Compound, Symmetry, Functional, Maximum absolute local magnetic moment on Mn (atomic-sphere integration) [μB]
strontium manganate(VI), P2₁/c, HSE06 hybrid DFT, 0.83